| compound | symmetry | system | theory | result |
|---|---|---|---|---|
| La2Al2TeSe3 | Pm | on the lattice of La2Ga2TeSe3 | r2SCAN | mean distance to the nearest neighbour 2.685 Å; mean distance from the Al site to its first shell of neighbours 2.539 Å |
| PPt5Ti | P4/mmm, #123 | [110], [001] shear strain component = +2.25% | r2SCAN | mean distance to the nearest neighbour 2.527 Å; shortest distance from Pt to its first shell of neighbours 2.431 Å; longest distance from Pt to its first shell of neighbours 2.806 Å |
| Nb3Ni2Ta | Fmm2, #42 | constrained to the TaW3Ni2 lattice | r2SCAN | mean distance to the nearest neighbour 2.497 Å; mean distance from the Nb site to its 15 nearest neighbours 2.909 Å |
| HfSe2Te2Ti | Pm, #6 | constrained to the HfZrSe2Te2 lattice | r²SCAN+D3(BJ) | mean distance to the nearest neighbour 2.681 Å; mean distance from the Ti site to its 6 nearest neighbours 2.710 Å |
| Pd5Si4Ti | P4/mmm, #123 | constrained to the TiRu5Si4 lattice | r2SCAN | mean distance to the nearest neighbour 2.501 Å; mean distance from the Pd site to its first shell of neighbours 2.702 Å |
| Cs2NaInCl6 | Fm-3m | on the lattice of Cs2AgInCl6 | r2SCAN | mean distance to the nearest neighbour 2.783 Å; mean distance from the Na site to its 6 nearest neighbours 2.736 Å |
| C2NbTiW2 | Pm, #6 | constrained to the TiTa2NbC2 lattice | r2SCAN | mean distance to the nearest neighbour 2.136 Å; mean distance from the W site to its 3 nearest neighbours 2.132 Å |
| Au2CdI4 | I-42m, #121 | constrained to the Ag2CdI4 lattice | HSE06 | mean distance to the nearest neighbour 2.828 Å; mean distance from the Au site to its 4 nearest neighbours 2.827 Å |
| MoPAs | Cmc21 | -2.25% biaxial strain in the (001) plane, other dimensions held | r2SCAN | mean distance to the nearest neighbour 2.326 Å; shortest distance from P to its first shell of neighbours 2.268 Å; longest distance from P to its first shell of neighbours 2.464 Å |
| MgCd5Te6 | C222 | +4.5% shear strain between [010] and [001] | HSE06 | mean distance to the nearest neighbour 2.818 Å; shortest distance from Cd to its first shell of neighbours 2.831 Å; longest distance from Cd to its first shell of neighbours 2.854 Å |
| InMg2Y3 | P4/mmm, #123 | constrained to the Y3Ag2In lattice | r2SCAN | mean distance to the nearest neighbour 3.176 Å; mean distance from the Mg site to its 8 nearest neighbours 3.178 Å |
| H4La2S | R-3m, #166 | constrained to the Ac2SH4 lattice | r2SCAN | mean distance to the nearest neighbour 2.554 Å; mean distance from the La site to its 7 nearest neighbours 2.549 Å |
| Ag2CuSSe3Si | Cm, #8 | constrained to the Ag2CdSiSSe3 lattice | r2SCAN | mean distance to the nearest neighbour 2.367 Å; mean distance from the Cu site to its 4 nearest neighbours 2.502 Å |
| Ga6InP4Sb3 | Cm, #8 | constrained to the InGa6As4Sb3 lattice | r2SCAN | mean distance to the nearest neighbour 2.487 Å; mean distance from the P site to its 4 nearest neighbours 2.488 Å |
| Ga2S2Te | I41md, #109 | +1.5% (110) biaxial strain, out-of-plane dimension fixed | r2SCAN | mean distance to the nearest neighbour 2.361 Å; shortest distance from Te to its first shell of neighbours 2.566 Å; longest distance from Te to its first shell of neighbours 2.566 Å |
| As4GaIn4P | R3m, #160 | +4.5% (0001) biaxial strain, out-of-plane dimension fixed | r2SCAN | mean distance to the nearest neighbour 2.620 Å; shortest distance from Ga to its first shell of neighbours 2.393 Å; longest distance from Ga to its first shell of neighbours 2.656 Å |
| Ba3CaTe4 | Cmmm | +2% biaxial strain in the (001) plane, other dimensions held | r2SCAN | mean distance to the nearest neighbour 3.441 Å; shortest distance from Ca to its first shell of neighbours 3.373 Å; longest distance from Ca to its first shell of neighbours 3.412 Å |
| O9Pb3Sc4 | R-3, #148 | constrained to the Ba3Sc4O9 lattice | HSE06 | mean distance to the nearest neighbour 2.184 Å; mean distance from the Pb site to its first shell of neighbours 2.823 Å |
| GaAl2BN4 | I-42m | -3% biaxial strain in the (001) plane, other dimensions held | r2SCAN | mean distance to the nearest neighbour 1.691 Å; shortest distance from N to its first shell of neighbours 1.586 Å; longest distance from N to its first shell of neighbours 1.586 Å |
| F6RhZn | R-3, #148 | +2.4% (0001) biaxial strain, out-of-plane dimension fixed | r2SCAN | mean distance to the nearest neighbour 1.935 Å; shortest distance from Rh to its first shell of neighbours 1.923 Å; longest distance from Rh to its first shell of neighbours 1.923 Å |
| AuPd | I41/amd, #141 | constrained to the PtPd lattice | r2SCAN | mean distance to the nearest neighbour 2.765 Å; mean distance from the Au site to its 12 nearest neighbours 2.772 Å |
| AsIn2N | R3m, #160 | constrained to the In2NP lattice | r2SCAN | mean distance to the nearest neighbour 2.263 Å; mean distance from the As site to its 4 nearest neighbours 2.521 Å |
| B8Ta3Zn | P6/mmm, #191 | constrained to the MgTa3B8 lattice | PBEsol | mean distance to the nearest neighbour 1.991 Å; mean distance from the Zn site to its 12 nearest neighbours 2.518 Å |
| Ir2Rh | I4/mmm, #139 | constrained to the RhCu2 lattice | r2SCAN | mean distance to the nearest neighbour 2.570 Å; mean distance from the Ir site to its 12 nearest neighbours 2.594 Å |